{"formula": "MgSn₂GeO₄", "sg": "Pm", "xc": "LDA", "formation energy [eV/atom]": -1.80}
{"formula": "MnVO₄", "sg": "Cmcm", "xc": "PBEsol", "remark": "doubtful: it includes the strain energy of another functional's geometry", "formation energy [eV/atom]": -2.05}
{"formula": "GeTiO₄", "sg": "Pmmm", "xc": "MACE-MPA-0 (machine-learned potential)", "formation energy [eV/atom]": -2.47}
{"formula": "Ag₃Cu₃In₂", "sg": "Pmm2", "xc": "PBEsol", "formation energy [eV/atom]": 0.17}
{"formula": "MoReS₂Se₂", "sg": "Cm", "case": "2D form, 1-layer", "xc": "PBE+D3(BJ)", "formation energy [eV/atom]": -0.44}
{"formula": "ZrSi2", "sg": "Cmcm", "xc": "LDA", "remark": "doubtful: it includes the strain energy of another functional's geometry", "formation energy [eV/atom]": -0.76, "experiment": "formation enthalpy = -0.559 eV/atom"}
{"formula": "Ta₃Si₃C₅", "sg": "Cm", "xc": "PBE", "remark": "doubtful: it includes the strain energy of another functional's geometry", "formation energy [eV/atom]": 0.09}
{"formula": "t-hafnium oxide", "xc": "PBEsol", "formation energy [eV/atom]": -3.64, "experiment": "HfO2 (phase not stated): formation enthalpy = -1114 kJ/mol (298 K)"}